First-principles data

ThRu2 (Fd-3m) | DFT-r2SCAN (remark: without LO-TO splitting) | top optical phonon: 241 cm⁻¹
HfGeTi₂O₈ (Pmm2, no. 25), -2% biaxial strain parallel to (001) | rVV10 | hole mass (harmonic mean over directions): 2.302 m_e | energy relative to the unstrained cell: 10.21 meV/atom | mean in-plane stress, positive in tension: -7.054 GPa
NiBrI (R3m, no. 160), -2% biaxial strain parallel to (0001) | rev-vdW-DF2 | volume: 24.8 Å³ per atom
SnSi2Ge3 (Cm), Imm2 order | DFT-PBE | energy relative to the Cc order: 2.840 meV/atom
PbSn4Se5 (I4/mmm), +1.6% biaxial strain in the (001) plane, other dimensions held | optB88-vdW | energy relative to the unstrained cell: 5.789 meV/atom | mean in-plane stress, positive in tension: 1.922 GPa
WTaSe₄ (P-6m2, no. 187) | DFT (LDA) | density of states within about 0.2 eV of the Fermi level: 0.448 states/eV per atom
cubic CsPbF₃, uniaxial strain ∥ [111]: +1%, transverse dimensions constant | DFT (LDA) | mean distance to the nearest neighbour: 2.560 Å | shortest distance from F to its first shell of neighbours: 2.367 Å | longest distance from F to its first shell of neighbours: 2.367 Å
Ta₂O₅ (Pmm2, no. 25) | DFT (LDA) | mean electron mass: 0.56 electron masses